Simulation summary

| Compound | Space group | Theory | Volume [Å³/atom] |
|---|---|---|---|
| AlAgSr | Pnnm, #58 | r²SCAN | 25.2 |
| Y₅N₄ | C2/m, #12 | r²SCAN | 16.6 |